OFR2 gives CaLa2Ag6 (P6/mmm) an electronic density of states near the Fermi level (within about 0.2 eV) of 0.746 states/eV per atom.

rev-vdW-DF2 predicts that the (100) surface of InCu3Au4Sn4 (C2/m) (6.6 Å film) (remark: doubtful) has an electronic density of states near the Fermi level (within about 0.2 eV) of 0.354 states/eV per atom.

PBEsol gives the (100) surface of Y2CuSe (Cmcm) (15.4 Å film) an electronic density of states near the Fermi level (within about 0.2 eV) of 0.787 states/eV per atom.

PBEsol gives the intermetallic LaYPd2In4(010) surface (#38) (6.8 Å film) an electronic density of states near the Fermi level (within about 0.2 eV) of 0.703 states/eV per atom.

HSE06 predicts that intermetallic AuAg (#51) has an electronic density of states near the Fermi level (within about 0.2 eV) of 0.211 states/eV per atom and an avg. Fermi velocity vF of 14.41 10⁵ m/s.

r²SCAN predicts that the intermetallic Sc2Au4ZnGa(10-10) surface (#166) (6.6 Å film) has an electronic density of states near the Fermi level (within about 0.2 eV) of 0.522 states/eV per atom.

LDA predicts that a slab cut parallel to the (110) plane of intermetallic PdCuZnAl (about 11 Å thick, with Ga for the outermost Al) (remark: doubtful) has an electronic density of states near the Fermi level (within about 0.2 eV) of 0.309 states/eV per atom.

HISS gives the intermetallic Pt4Cu3(100) surface (#139) (4.1 Å film) an electronic density of states near the Fermi level (within about 0.2 eV) of 0.505 states/eV per atom.